With hybrid DFT (HSE06), we obtain for Be substituting for In (Be_In) in zinc-blende InAs (space group F-43m, No. 216) (in the q = -1 charge state) an onsite force constant Φ_ii of the beryllium atom along any direction of 5.6 eV/Å².